When the gas-phase reaction ZnMe2 + NH3 → ZnMe(NH2) + CH4 is calculated with ωB97M-V//PBE0-D3(BJ) (remark: not checked against measurements; the barrier from the reactants' complex may be much higher), the activation enthalpy at 298 K (one step, from separated reactants) is 114.7 kJ/mol, the Gibbs energy of activation at 298 K and 1 bar (one step, from separated reactants) is 152 kJ/mol, the Gibbs energy of activation at 500 K and 1 bar (one step, from separated reactants) is 177 kJ/mol and the Gibbs energy of activation at 700 K and 1 bar (one step, from separated reactants) is 202 kJ/mol.
We ran DFT (PBEsol) on the coincidence interface of Al3Sc(111) with Ta-terminated WC-type TaN(0001) (matched at 1:4 surface cells, rotated by 0°, TaN strained by -1.6% and -1.6%) (remark: not checked against measurements; an idealized interface; its electronic or magnetic state is unsure) and found that its work of cleaving inside the Al3Sc, leaving its interfacial layer attached is 2.88 J/m².
When CH3O on CO/Rh(111) at a precoverage of 6.0 CO/nm² (surface cell area 1.01 nm²) is calculated with rev-vdW-DF2, the net Bader charge on the adsorbate is -0.30 e, the work function change on adsorption is -0.52 eV and the highest harmonic wavenumber of the adsorbate is 3039 cm-1.
We ran r²SCAN+rVV10 on a 5-layer stack of H-MoTe2 in AbA BcB CaC AbA BcB stacking (stacking listed bottom to top, anions in uppercase) and found that its spacing between the facing atomic planes of layers 1 and 2 (from the bottom) is 3.566 Å, its spacing between the facing atomic planes of layers 2 and 3 (from the bottom) is 3.558 Å, its spacing between the facing atomic planes of layers 3 and 4 (from the bottom) is 3.558 Å and its spacing between the facing atomic planes of layers 4 and 5 (from the bottom) is 3.565 Å.
When a C vacancy near the SiO2/4H-SiC interface, with SiO2 on both polar faces (1.3 Å into the 4H-SiC from interface 1, the Si face, (0001), of 4H-SiC against SiO2, at a site bonded to 4 Si, Fermi level at the VBM of 4H-SiC, against graphite) is calculated with HISS (remark: one site in one model; includes a wider rearrangement of the stack; not checked against measurements), the formation energy (charge 0) is 4.93 eV.
When Ti-doped t-Hf0.5Zr0.5O2 (P42/nmc, 18.8% Ti on cation sites) (no applied stress, one SQS realization with cell contents Hf13Zr13Ti6O64) is calculated with DFT (PBEsol) (remark: the same calculation in r2SCAN+rVV10 missed its lab check; the tetragonal cell is distorted, and is tetragonal only on average), the energy relative to the polar Pca21 phase is 12.2 meV per formula unit.
When the aqueous conversion of [Cu(C7H5O2)(H2O)] (linear, singlet, ligand bound by 1 carboxyl O) to [Cu(C7H5O2)(H2O)3] (tetrahedral, singlet, ligand bound by 1 carboxyl O) (balanced by liquid water; ligand, in any protonation state: benzoate) is calculated with ωB97M-V/SMD//B3LYP-D4 with 12 explicit outer waters and a learned potential's vibrations (remark: not checked against measurements; unsure by about 10 kJ/mol), the standard Gibbs energy change at 25 °C is 4.0 kJ/mol.
We ran optB88-vdW//rev-vdW-DF2 on the reaction SiCl2N(CH3)2* → SiClN(CH3)2* + Cl* on Si-terminated IrSi(011) (axes b < a < c) (remark: not checked against measurements) and found that its reaction energy (each species adsorbed separately) is -0.47 eV.
When an In atom (bonded to 5 O; to 6 O without the defect; 2.24 Å from the defect) at an O vacancy (charge 0; the missing O was bonded to 4 In; nearest metals In at 1.9 Å, In at 2.1 Å, In at 2.2 Å, In at 2.4 Å and Zn at 3.5 Å) in amorphous indium-zinc oxide (1:1 In:Zn) is calculated with HSE06 on r²SCAN geometries (remark: such values missed their lab check, which had only other elements; a learned potential made the glass; it may ionize in a larger cell), the quadrupole coupling C_Q of ¹¹⁵In is -208 MHz.
We ran PBEsol ΔSCF on HSE06 geometries on a Ga atom (bonded to 3 N at 1.97 to 2.01 Å; 1.9 Å from the defect's centre; 5.9 Å into the Al0.25Ga0.75N from the interface at the Ga face (0001) of Al0.25Ga0.75N) at an N vacancy (charge 0; spin moment 1 μB; 6.1 Å into the Al0.25Ga0.75N from the interface at the N face (000-1) of Al0.25Ga0.75N) in a stack of Al2O3/Al0.25Ga0.75N(0001) interface (remark: atoms' shifts narrowly missed their lab check; one small model of the interface; the glass has partly ordered; the mean of any spin-split line) and found that its core-level Ga 2p binding-energy shift (relative to the mean line inside the Al0.25Ga0.75N without the defect) is -0.39 eV.
We ran ωB97M-V//ωB97X-D3(BJ) on gaseous SiF2(NHMe)⁺ (cation of: difluoro(methylamido)silicon) and found that its ground-state spin multiplicity is 1.
We ran B2GP-PLYP-D3(BJ)//ωB97X-D3(BJ) on the O-loss channel forming W(OH)⁻ in DEA to gaseous WO(OH) (remark: not checked against measurements) and found that its thermochemical threshold energy at 0 K is 7.03 eV.
When Pt substituting for Ga in beta-gallium(III) oxide (C2/m, monoclinic) (1×10²⁰ cm⁻³ defects of charge +1 on octahedral gallium sites, 300 K, within the RTA, free-carrier scattering omitted) is calculated with r²SCAN + T-matrix and Boltzmann transport (remark: this method missed its lab check on dopants that give free carriers; the defect's scattering is probably a little low), the phonon frequency (below which 50% of the heat is carried) is 2.2 THz and the phonon mean free path (below which 50% of the heat is carried) is 75 nm.
We ran r²SCAN on r²SCAN+rVV10 geometries on an isolated slab with 3 metal-atom layers built from bulk P21/c ZrO2 in the (001) orientation (clean surface) (remark: not checked against measurements; it may have no barrier to the lower form; only metastable) and found that its surface energy (mean of both faces) is 1.79 J/m2, its energy relative to the bulk monoclinic (P21/c) phase is 998.1 meV per cation and its magnitude of the difference between its faces' vacuum levels is 0.23 eV.
When V_O near the orthorhombic Hf0.5Zr0.5O2(100)/amorphous SiO2 interface (0.3 Å into the orthorhombic Hf0.5Zr0.5O2 from interface 1, at a site bonded to 1 Hf + 1 Si + 1 Zr, Fermi level at the VBM of orthorhombic Hf0.5Zr0.5O2, against O2 molecules) is calculated with HISS (remark: one site in one model; not checked against measurements), the formation energy (charge +2) is -3.16 eV, the formation energy (charge +1) is 2.15 eV, the formation energy (charge 0) is 5.92 eV, the formation energy (charge -1) is 11.64 eV and the formation energy (charge -2) is 17.44 eV.
We ran ωB97M-V//ωB97X-D3(BJ) on the gas-phase dissociative electron attachment e⁻ + iPrOH → (CH3)2COH + H⁻ (parent molecule: isopropanol) (remark: not checked against measurements) and found that its thermochemical threshold energy at 0 K is 3.18 eV.